First-principles data

Q: What does HSE06-D3(BJ)//r²SCAN+rVV10 give for the reaction InCl(g) → InCl* (adsorption of a growth species) on bare (110) face of AlAs (periodic cell with a 1.36 nm² cross section) (remark: not checked against measurements)?
A: The adsorption energy (negative if bound) is -2.12 eV.

Q: What does r²SCAN-D4//ωB97X-D3(BJ) give for the gas-phase ligand exchange Ir(acac)(CO)2 + Si2H6 → IrH(CO)2 + CH3C(O)CHC(CH3)OSiH2SiH3 (acac: acetylacetonate) (remark: not checked against measurements)?
A: The TS enthalpy at 298 K relative to separated reactants (singlet pathway, step 2 of 2) is 92.3 kJ mol⁻¹.

Task: estimate the HISS result for interstitial molecular H2 in amorphous InGaZnO4 (remark: a learned potential made the glass; not checked against measurements).
Answer: H2 dissociation barrier standard deviation (lowest single hop to M–H + OH, over sites next to voids, defect charge 0) 0.18 eV and spread (1σ) over sites adjacent to voids in the lowest barrier for an elementary H2 diffusion step at charge 0 0.58 eV

Task: estimate the harmonic transition-state theory on optB88-vdW//rev-vdW-DF2 result for the reaction CH3NHCH* → CH3NHC* + H* on Mo(110) (remark: the same calculation in rev-vdW-DF2 missed its lab check on barriers).
Answer: log₁₀ of the forward rate constant kf (s⁻¹) at 200 °C 10.2, log₁₀ of the forward rate constant kf (s⁻¹) at 300 °C 10.8, log₁₀ of the forward rate constant kf (s⁻¹) at 400 °C 11.2 and log10(k_rev/s⁻¹) at 300 °C, per site at unit coverages 5.2

Task: estimate the r²SCAN on r²SCAN+rVV10 geometries result for reacted benzaldehyde (inserted into a surface Si-Si bond) on Cl-terminated Si(100)-(2×1) (one Cl per dimer atom) (surface coverage 0.85 nm⁻²) (remark: other products may be lower).
Answer: vacuum level (VL) shift due to the adsorbate, referenced to the adsorbate-free surface -0.37 eV

Q: What does PBEsol ΔSCF on r²SCAN+rVV10 geometries give for an O atom (bonded to H and S) of intact adsorbed MeSO3H on clean Ru(0001) (surface coverage 0.99 nm⁻²) (remark: not checked against measurements; at best metastable, as a reacted form is lower)?
A: The core-level O 1s binding-energy shift (relative to O bonded to H and S in gaseous MeSO3H, after adding the adsorbate-free surface's work function) is -1.59 eV.

Task: estimate the r²SCAN+rVV10 result for H2S on the hydroxylated (-111) facet of monoclinic-phase HfO2 bearing both terminal (2.3 nm⁻²) and bridging (2.3 nm⁻²) OH (adsorbed as the whole molecule, 0.76 per square nanometre) (remark: not checked against measurements).
Answer: E_slab+ads − E_slab − E_ads,free -0.95 eV

Task: estimate the B2GP-PLYP-D3(BJ)//ωB97X-D3(BJ) result for the gas-phase dissociative ionization e⁻ + MoCpBr2 → MoCpBr⁺ + Br + 2 e⁻ (remark: not checked against measurements).
Answer: thermochemical threshold at 0 K 9.84 eV

Q: What does r²SCAN ΔSCF on r²SCAN+rVV10 geometries give for an F atom (bonded to Al of the surface; accepting an H bond from O) of reacted F2 (split into 2 × F (on Al)) on amorphous Al2O3 with 7.2 OH per nm² (coverage 0.90 per nm²) (remark: not checked against measurements; one small patch, and a learned potential made the glass; the surface is metastable, as it has a lower form; other products may be lower)?
A: The F 1s CLS vs. F-bonded F in gas-phase F2 is -5.52 eV, the F 1s BE shift due to initial-state effects (reference: F attached to one F in an isolated F2 molecule) is -3.85 eV and the final-state term of the F 1s CLS (ref. F bound to F in gas-phase F2) is -1.67 eV.

Task: estimate the PBEsol on HSE06 geometries result for interstitial C in monoclinic ZrO2 (P21/c) (charge +1, spin 1/2, about C1 symmetry, nucleus: Zr with 7 O at 2.08 to 2.24 Å and 1 C at 2.39 Å, 2.39 Å from the atom with the most spin) (remark: this charge is never the stable one).
Answer: quadrupolar coupling constant of ⁹¹Zr 33.4 MHz and spin-up minus spin-down electron count in the atom's Voronoi cell 0.130 electrons

Task: estimate the HSE result for C_{O}–As_{Si} in alpha-quartz SiO2 (#154) (charge 0, spin 1/2, about C1 symmetry, nucleus: Si with 4 O at 1.60 to 1.64 Å, 2.81 Å from the atom with the most spin) (remark: the isotropic part lacks core polarization).
Answer: Si-29 contact hyperfine constant -46.3 MHz and ²⁹Si anisotropic HFCC A_aniso (A∥ = A_iso + 2A_aniso) -3.56 MHz

Task: estimate the r²SCAN-D4/SMD//B3LYP-D4 result for the aqueous cleavage of the Si-Si bond of SiH(OH)-SiH2 in the ring SiH(OH)(SiH2)4 (a cluster model of amorphous silicon) by water (in neat water with 3 additional explicit waters, direct route without adduct formation) (remark: this method missed its lab check).
Answer: Gibbs free energy barrier at 25 °C (largest rise from the reactants or any preceding minimum) 83.2 kJ mol⁻¹ and decadic logarithm of the Eyring–Polanyi rate per bond in s⁻¹ at 25 °C in neat water -1.8